- monoclinic HfO2 in P21/c, Ti substituting for Hf neighboring F substituting for O (TiHf–FO), charge 0, spin 1/2, on the O site with 3 Hf at a mean 2.08 Å, about C1 symmetry, nucleus: Ti with 6 O at 2.00 to 2.32 Å and 1 F at 2.21 Å, part of the defect and with the most spin: DD-PBE0 on HSE06 geometries (remark: transition-metal guests' couplings missed their lab check; much of the isotropic part may be the PAW potential's error; the orbital term is left out, and may be large) isotropic ⁴⁷Ti hyperfine coupling a 46.0 MHz
- IrO2/o-Hf0.5Zr0.5O2/IrO2 stack in short circuit ((001)-oriented Pca2_1 film, O-terminated (100) electrodes), 8 cation planes thick, ordered alloy, rutile IrO2 strained to fit the film, abrupt single-domain model, polarization counted from cubic fluorite, with 1 O added for each outermost cation at its top interface, polarized away from the top interface, at the interface that the polarization points toward: r2SCAN+rVV10 (remark: not checked against measurements; the film became distorted at an interface; the film reconstructed here) areal density of contacts from the film's Zr to the electrode's Ir 7.6 per nm², shortest length of contacts from the film's Zr to the electrode's Ir 2.96 Å, mean length of contacts from the film's Zr to the electrode's Ir 3.26 Å
- AlN(10-10) with 1 ML NH2 atop surface Al and 1 ML H atop surface N (one per site), band of the C-C stretch of CH3 bonded to C (mixed with the N-C stretch of CH2 bonded to C and N; rock of CH3 bonded to C; the lower in wavenumber of 2 such; 3 modes per cell) at the reacting site after the step N-H* + Hf(NEtMe)4 → N-Hf(NEtMe)3* + HNEtMe, cell covering 0.9 square nanometres: rev-vdW-DF2 (remark: the product may have lower forms) mean length of the stretching bonds 1.532 Å
- bare Co(0001), ordered monolayer of the thiol C18H38S (R-SH → RS* + ½ H2, R = octadecyl): BEEF-vdW on rev-vdW-DF2 geometries (remark: not checked against measurements; a small difference, which magnifies errors) reaction energy per added molecule (on going from 3.81 to 4.76 per nm², negative if favourable) -1.5 eV, reaction energy per added molecule (on going from 4.76 to 5.44 per nm², negative if favourable) -3.7 eV
- aqueous [La(NO3)(OH)(H2O)6]⁺, distorted dodecahedral, singlet, ligand bound by 1 O; ligand, in any protonation state: nitrate: B3LYP-D4/C-PCM with no outer waters O-H bond length of the most positive H 0.971 Å, zero-point energy 444.6 kJ/mol, coordination number of La 8
- β-PbF2(111), ligand transfer F* + SiHCl(CH3)2 → Cl* + SiHF(CH3)2, which hands Cl to a top Pb atom (originally bonded to 7 F), 1.35 nm² cell: ωB97M-V//r2SCAN+rVV10 (remark: r2SCAN+rVV10 missed its lab check on barriers; a more strongly bound state lies off this path) overall barrier (largest rise from any state to a later one, desorption included) 0.49 eV
- bond scission of adsorbed BF2 that gives BF* and F* on platinum (111): rev-vdW-DF2 F-B distance in the transition state (breaking bond) 2.36 Å, magnitude of the transition state's imaginary frequency (rigid slab) 207 cm-1, net Bader charge on the adsorbate in the transition state -0.01 e, zero-point correction to the forward barrier -0.06 eV
- Si–H bond cleavage in the silicon cluster model Si(SiH3)3-H by OH⁻ in aqueous solution, explicit solvation by 2 further H2O, 1 mol dm⁻³ etchant, by an associative mechanism: ωB97M-V/SMD//B3LYP-D4 (remark: this method missed its lab check) electronic energy of the product complex relative to the separated reactants -85.0 kJ/mol